{"formula": "RhPt3Pd3 intermetallic", "sg": "R-3", "case": "(10-11)-oriented surface, 11.4 Å thin film", "xc": "PBEsol", "D(E) averaged from about 0.2 eV below to about 0.2 eV above E_F [states/eV per atom]": 1.930}
{"formula": "ScPt3Ga3 intermetallic", "sg": "R-3", "case": "(0001)-oriented surface, 11.7 Å thin film", "xc": "HISS", "D(E) averaged from about 0.2 eV below to about 0.2 eV above E_F [states/eV per atom]": 0.229}
{"formula": "Fe2Pt4Ni3 intermetallic", "sg": "C2/m", "case": "(1 1 0)-oriented surface, 10.2 Å thin film", "xc": "r2SCAN", "D(E) averaged from about 0.2 eV below to about 0.2 eV above E_F [states/eV per atom]": 0.738, "spin polarization ratio near the Fermi energy [%]": -61.37, "largest atomic spin magnetic moment [μ_B]": 3.444}
{"formula": "Ba3IrO6", "case": "(010) film, about 12 Å thick (on the ordered crystal's own axes), with Se for the outermost O", "xc": "PBEsol", "D(E) averaged from about 0.2 eV below to about 0.2 eV above E_F [states/eV per atom]": 0.378, "spin polarization ratio near the Fermi energy [%]": -90.77, "largest atomic spin magnetic moment [μ_B]": 1.080}
{"formula": "Bi3AsSe2 (0 1 0) surface", "sg": "C2/c", "case": "6.9 Å thin film", "xc": "HSE06", "remark": "doubtful", "D(E) averaged from about 0.2 eV below to about 0.2 eV above E_F [states/eV per atom]": 0.306}
{"formula": "Sc2HfIr3 intermetallic", "sg": "P4/mmm", "xc": "vdW-DF3-opt2", "D(E) averaged from about 0.2 eV below to about 0.2 eV above E_F [states/eV per atom]": 0.390}
{"formula": "La3Pd2CuAl3", "sg": "P-62m", "xc": "HSE06", "D(E) averaged from about 0.2 eV below to about 0.2 eV above E_F [states/eV per atom]": 0.465}
{"formula": "ScRh3", "sg": "Pm-3m", "xc": "HSE06", "D(E) averaged from about 0.2 eV below to about 0.2 eV above E_F [states/eV per atom]": 0.619, "⟨v_F⟩ [10⁵ m/s]": 5.471}
{"formula": "SrPdZnSn2 intermetallic", "sg": "P4/nmm", "xc": "r2SCAN+D3(BJ)", "D(E) averaged from about 0.2 eV below to about 0.2 eV above E_F [states/eV per atom]": 0.377}
{"formula": "Ti3VFe4", "sg": "P4/mmm", "case": "(110) surface, 6.1 Å film", "xc": "r2SCAN", "remark": "doubtful", "D(E) averaged from about 0.2 eV below to about 0.2 eV above E_F [states/eV per atom]": 0.823, "spin polarization ratio near the Fermi energy [%]": -28.10, "largest atomic spin magnetic moment [μ_B]": 2.122}
{"formula": "yttrium scandium antimonide (YScSb)", "sg": "P4/nmm", "xc": "r2SCAN", "D(E) averaged from about 0.2 eV below to about 0.2 eV above E_F [states/eV per atom]": 0.811}
{"formula": "CuSnSb2", "sg": "I-42d", "case": "(110) surface, 6.5 Å film", "xc": "PBEsol", "remark": "doubtful", "D(E) averaged from about 0.2 eV below to about 0.2 eV above E_F [states/eV per atom]": 0.596}
{"formula": "Hf2TiC2", "sg": "C2/m", "case": "(001) surface, 11.7 Å film", "xc": "r2SCAN+rVV10", "D(E) averaged from about 0.2 eV below to about 0.2 eV above E_F [states/eV per atom]": 0.424}
{"formula": "RhNi4 intermetallic", "sg": "I4/mmm", "case": "(0 0 1)-oriented surface, 8.7 Å thin film", "xc": "r2SCAN", "D(E) averaged from about 0.2 eV below to about 0.2 eV above E_F [states/eV per atom]": 1.286, "spin polarization ratio near the Fermi energy [%]": -69.34, "largest atomic spin magnetic moment [μ_B]": 0.874}
{"formula": "yttrium scandium nitride (YSc2N)", "sg": "R-3m", "xc": "HSE06", "D(E) averaged from about 0.2 eV below to about 0.2 eV above E_F [states/eV per atom]": 0.866, "⟨v_F⟩ [10⁵ m/s]": 2.056}
{"formula": "tantalum molybdenum carbide (Ta2Mo2C3)", "sg": "C2/m", "case": "(0 0 1)-oriented surface, 10.4 Å thin film", "xc": "r2SCAN+SOC", "D(E) averaged from about 0.2 eV below to about 0.2 eV above E_F [states/eV per atom]": 0.354}
{"formula": "In4Bi intermetallic", "sg": "C2/m", "xc": "HSE06", "D(E) averaged from about 0.2 eV below to about 0.2 eV above E_F [states/eV per atom]": 0.409}
{"formula": "ThPt2B2C", "sg": "I4/mmm", "case": "(100) surface, 7.6 Å film", "xc": "SOGGA", "D(E) averaged from about 0.2 eV below to about 0.2 eV above E_F [states/eV per atom]": 0.715}
{"formula": "MgAu3Zn4", "sg": "C2/m", "case": "(010) surface, 9.1 Å film", "xc": "HSE06", "D(E) averaged from about 0.2 eV below to about 0.2 eV above E_F [states/eV per atom]": 0.227}
{"formula": "V2NiCu", "sg": "P4/mmm", "case": "(110) surface, 8.8 Å film", "xc": "vdW-DF3-opt1", "D(E) averaged from about 0.2 eV below to about 0.2 eV above E_F [states/eV per atom]": 1.141}
{"formula": "α-WB (1 0 0) surface", "sg": "I41/amd", "case": "7.8 Å thin film", "xc": "HSE06", "D(E) averaged from about 0.2 eV below to about 0.2 eV above E_F [states/eV per atom]": 0.435}
{"formula": "Sc2SbS (11-20) surface", "sg": "R3m", "case": "5.6 Å thin film", "xc": "r2SCAN", "D(E) averaged from about 0.2 eV below to about 0.2 eV above E_F [states/eV per atom]": 0.600}
{"formula": "Fe4Ni intermetallic", "sg": "R-3m", "case": "(10-11)-oriented surface, 6.3 Å thin film", "xc": "PBEsol", "D(E) averaged from about 0.2 eV below to about 0.2 eV above E_F [states/eV per atom]": 1.142, "spin polarization ratio near the Fermi energy [%]": -50.96, "largest atomic spin magnetic moment [μ_B]": 2.764}
{"formula": "scandium nickel boride (Sc2Ni6B)", "sg": "Fm-3m", "case": "(1 1 1)-oriented surface, 8.6 Å thin film", "xc": "r2SCAN", "D(E) averaged from about 0.2 eV below to about 0.2 eV above E_F [states/eV per atom]": 0.340}
{"formula": "zirconium titanium nitride (Zr2TiN)", "sg": "P63/mmc", "case": "(11-20)-oriented surface, 6.3 Å thin film", "xc": "PBEsol", "D(E) averaged from about 0.2 eV below to about 0.2 eV above E_F [states/eV per atom]": 1.359}
{"formula": "lanthanum copper cobalt phosphide (LaCuCoP2)", "sg": "I-4m2", "xc": "LDA", "D(E) averaged from about 0.2 eV below to about 0.2 eV above E_F [states/eV per atom]": 0.610}
{"formula": "Fe5Ni intermetallic", "case": "film with its surfaces parallel to the (010) planes, thickness ≈ 15 Å, indexed as {110} in the underlying cubic cell, Mn substituted for the outermost Fe", "xc": "r2SCAN", "remark": "doubtful: the result may owe much to the strain of another method's geometry", "D(E) averaged from about 0.2 eV below to about 0.2 eV above E_F [states/eV per atom]": 0.761, "spin polarization ratio near the Fermi energy [%]": -60.58, "largest atomic spin magnetic moment [μ_B]": 3.773}
{"formula": "PdAgZn2 intermetallic", "sg": "P4/mmm", "xc": "PBEsol", "D(E) averaged from about 0.2 eV below to about 0.2 eV above E_F [states/eV per atom]": 0.344, "⟨v_F⟩ [10⁵ m/s]": 8.888, "G_H [GPa]": 32.14, "isotropic Young's modulus in the Voigt–Reuss–Hill (VRH) scheme [GPa]": 89.21, "elastic tensor component C11 [GPa]": 174.1, "elastic tensor component C12 [GPa]": 103.7}
{"formula": "magnesium tin phosphide (MgSnP)", "sg": "P4/nmm", "xc": "v2-sregTM", "D(E) averaged from about 0.2 eV below to about 0.2 eV above E_F [states/eV per atom]": 0.236}
{"formula": "V5Sn intermetallic", "sg": "Cmmm", "xc": "r2SCAN+D3(BJ)", "D(E) averaged from about 0.2 eV below to about 0.2 eV above E_F [states/eV per atom]": 0.843}
{"formula": "HfAg intermetallic", "sg": "P4/nmm", "case": "(0 0 1)-oriented surface, 6.5 Å thin film", "xc": "r2SCAN+SOC", "D(E) averaged from about 0.2 eV below to about 0.2 eV above E_F [states/eV per atom]": 1.776}
{"formula": "FeAu4 intermetallic", "case": "film with its surfaces parallel to the (101) planes, thickness ≈ 8 Å, indexed as {551} in the underlying cubic cell, Hg substituted for the outermost Au", "xc": "HSE06", "D(E) averaged from about 0.2 eV below to about 0.2 eV above E_F [states/eV per atom]": 0.273, "spin polarization ratio near the Fermi energy [%]": -18.10, "largest atomic spin magnetic moment [μ_B]": 3.394}